DFT results

| Compound | Symmetry | Case | Theory | Result | experiment |
|---|---|---|---|---|---|
| hexagonal Sc3Si5 | P-62m, no. 189 | - | Meep, on r2SCAN+rVV10 | wire-grid polarisation extinction ratio for 365 nm light 32.6 dB; TM transmittance of the wire-grid polarizer at 365 nm 69 % | - |
| monoclinic HfRb4O4(021) slab | P21/c, no. 14 | - | DFT (r2SCAN) | surface energy σ 0.3 J m-2 | - |
| orthorhombic NaSi2N3 | Cmc21, no. 36 | - | a photodiode's simulation (drift-diffusion, with HSE06's gap and carriers and r2SCAN's spectrum) | bandwidth × quantum efficiency 0.00 GHz; QE (λ = 940 nm) 0.00 % | - |
| orthorhombic InY3Te2 | Immm, no. 71 | - | r2SCAN+rVV10 | formation enthalpy -1.3 eV/atom | - |
| tetragonal Pd4LaSb2(201) slab | P42/mnm, no. 136 | - | DFT (r2SCAN) | surface energy σ 1.0 J m-2 | - |
| tetragonal ordered Hf0.5Zr0.5Pt3 | P4/mmm, no. 123 | - | DFT (r2SCAN) | mass density 18.48 g/cm3; formation energy with respect to competing phases 12 meV atom⁻¹; cohesive energy per atom 6.89 eV/atom; density of states at the Fermi energy 0.06 per eV per atom | - |
| rhombohedral AgNO3 | R3c, no. 161 | - | rev-vdW-DF2 | mass density 4.42 g/cm3; formation energy with respect to competing phases -39 meV atom⁻¹ | AgNO3 (Pbca): density = 4.35 g/cm³ (298 K) |
| rhombohedral SnCa3Se4 | R-3m, no. 166 | temperature: 600, bands: hse06, carriers: electrons, doping: 19 | r2SCAN's bands fitted to HSE06's (with spin-orbit coupling) | energy gap Eg of the band structure used, at the HSE06+SOC level 1.99 eV | - |